Q: What does DFT-PBE give for the iridium ditelluride (001) surface [No. 205] (13.1 Å thick)?
A: The electronic DOS in a window of about ±0.2 eV centered on the Fermi energy is 0.454 states/eV per atom.

Q: What does DFT-PBE give for the CoNiCu (010) surface [No. 44] (3.6 Å thick) (remark: doubtful)?
A: The electronic DOS in a window of about ±0.2 eV centered on the Fermi energy is 1.292 states/eV per atom.

Q: What does optB86b-vdW give for the (100) surface of Zr6CN5 [C2/m] (14.7 Å film) (remark: doubtful: the k-mesh, or the interpolation on it, may be too coarse)?
A: The electronic DOS in a window of about ±0.2 eV centered on the Fermi energy is 0.407 states/eV per atom.

Task: estimate the DFT (LDA) result for the LiFeP (100) surface [No. 129] (7.3 Å thick) (remark: doubtful).
Answer: electronic DOS in a window of about ±0.2 eV centered on the Fermi energy 0.835 states/eV per atom

Q: What does WC give for the TaW (010) surface [No. 65] (4.6 Å thick)?
A: The electronic DOS in a window of about ±0.2 eV centered on the Fermi energy is 1.289 states/eV per atom.

Q: What does DFT (r2SCAN) give for the (010) surface of PdNiGe2 [Pmc21] (6.0 Å film)?
A: The electronic DOS in a window of about ±0.2 eV centered on the Fermi energy is 0.507 states/eV per atom.

Q: What does DFT (LDA) give for a film with its surfaces parallel to the (0001) planes of aluminium (thickness ≈ 12 Å) (remark: doubtful)?
A: The electronic DOS in a window of about ±0.2 eV centered on the Fermi energy is 0.488 states/eV per atom.

Task: estimate the DFT-PBE result for LiAg3Pd2H4 [Amm2].
Answer: electronic DOS in a window of about ±0.2 eV centered on the Fermi energy 0.133 states/eV per atom

Q: What does optB86b-vdW give for WAlN2 [No. 156]?
A: The electronic DOS in a window of about ±0.2 eV centered on the Fermi energy is 0.692 states/eV per atom and the avg. Fermi velocity v_F is 2.368 10⁵ m/s.

Q: What does DFT (r2SCAN) give for CoCuSi4 [R-3m]?
A: The electronic DOS in a window of about ±0.2 eV centered on the Fermi energy is 0.255 states/eV per atom.

Task: estimate the WC result for a two-dimensional (2D) nanosheet of MoReS4 [No. 6] (1-layer slab).
Answer: electronic DOS in a window of about ±0.2 eV centered on the Fermi energy 0.504 states/eV per atom

Q: What does DFT-PBEsol give for the Ni4GeSi (010) surface [No. 31] (15.0 Å thick)?
A: The electronic DOS in a window of about ±0.2 eV centered on the Fermi energy is 0.580 states/eV per atom.

Task: estimate the DFT (LDA) result for the ThCr2Si2-type YIr2Si2 (100) surface (12.0 Å thick).
Answer: electronic DOS in a window of about ±0.2 eV centered on the Fermi energy 0.506 states/eV per atom

Task: estimate the DFT (r2SCAN) result for ZrWC [No. 156].
Answer: electronic DOS in a window of about ±0.2 eV centered on the Fermi energy 0.319 states/eV per atom and avg. Fermi velocity v_F 2.182 10⁵ m/s

Q: What does PW91 give for the NiCu2 (001) surface [No. 71] (11.2 Å thick) (remark: doubtful)?
A: The electronic DOS in a window of about ±0.2 eV centered on the Fermi energy is 0.656 states/eV per atom.

Task: estimate the DFT-PBEsol result for the marcasite-type nickel diantimonide (010) surface (15.7 Å thick).
Answer: electronic DOS in a window of about ±0.2 eV centered on the Fermi energy 0.483 states/eV per atom

Q: What does optB86b-vdW give for fluorite-type CoSi2 [Fm-3m]?
A: The electronic DOS in a window of about ±0.2 eV centered on the Fermi energy is 0.342 states/eV per atom and the avg. Fermi velocity v_F is 7.528 10⁵ m/s.

Task: estimate the DFT-PBE result for the PdAu (11-20) surface [No. 166] (8.6 Å thick).
Answer: electronic DOS in a window of about ±0.2 eV centered on the Fermi energy 1.023 states/eV per atom

Q: What does DFT (r2SCAN) give for the PtNiSi2 (010) surface [No. 26] (17.2 Å thick)?
A: The electronic DOS in a window of about ±0.2 eV centered on the Fermi energy is 0.408 states/eV per atom.

Task: estimate the DFT-PBEsol result for Ca2Pd2Ge [No. 43].
Answer: electronic DOS in a window of about ±0.2 eV centered on the Fermi energy 0.324 states/eV per atom

Task: estimate the DFT (LDA) result for the molybdenum monophosphide (11-20) surface [No. 187] (8.0 Å thick).
Answer: electronic DOS in a window of about ±0.2 eV centered on the Fermi energy 0.936 states/eV per atom

Task: estimate the DFT-PBEsol result for the TiTaSi4 (010) surface [No. 38] (3.5 Å thick).
Answer: electronic DOS in a window of about ±0.2 eV centered on the Fermi energy 0.984 states/eV per atom

Q: What does DFT (LDA) give for the (11-20) surface of hcp Ir [P63/mmc] (6.9 Å film)?
A: The electronic DOS in a window of about ±0.2 eV centered on the Fermi energy is 1.676 states/eV per atom.

Q: What does DFT-PBEsol give for the (111) surface of Mg2Pb [Fm-3m] (12.0 Å film)?
A: The electronic DOS in a window of about ±0.2 eV centered on the Fermi energy is 0.078 states/eV per atom.